Calculated properties

According to r²SCAN+rVV10, BiPdCe in F-43m, #216 has a mass density of 9.51 g/cm³, a decomposition energy (negative if stable) of -71 meV per atom and a cohesive energy of 4.78 eV atom⁻¹.
According to r²SCAN+rVV10, chalcopyrite CdGeAs2 has an elongation of the Wulff shape of 1, an equilibrium morphology flatness of 1.03, a percentage of total facet area from the dominant form in the equilibrium morphology of 40 %, a Wulff-shape surface energy Σγ_hkl A_hkl/ΣA_hkl of 0.73 J m-2, a formation energy of a 5 nm nanoparticle of 0.011 eV atom⁻¹ and a degree of sphericity of the equilibrium crystal habit of 0.95.
At the r2SCAN level, B2 CoTi shows a highest magnetic moment on any atom of 1.41 μ_B, a magnetisation μ0M of 0.39 T, a magnitude of the spin polarisation P at the Fermi energy of 65 % and a ferromagnetic stabilization energy relative to the lowest competing magnetic order of 86 meV per magnetic atom.
According to r2SCAN, H in an interstitial position (H_i) in Ga4CoSm in Cmcm, #63 (remark: 4f moments left out) has a H binding energy (one added atom) of -0.13 eV, a relaxation volume Ω_rel of an interstitial hydrogen atom of 2.9 Å³ and a total magnetic moment of the cell with one extra H atom relative to the pristine cell of 0.00 μ_B.
At the r2SCAN level, the (11-1) facet of InBiO4 in P2_1/c, #14 (remark: may be polar) shows a specific surface energy of 1.13 J m-2.
At the r2SCAN level, the (310) surface of Ti2Ga3 in P4/m shows a specific surface energy of 1.61 J m-2.
According to r2SCAN, the (21-31) facet of Hf2Ge in P-62m, #189 has a specific surface energy of 2.11 J m-2.
At the evGW0 from r²SCAN level, Mg5Te4Se in P3m1 shows a minimum direct band gap (evGW0) of 3.73 eV.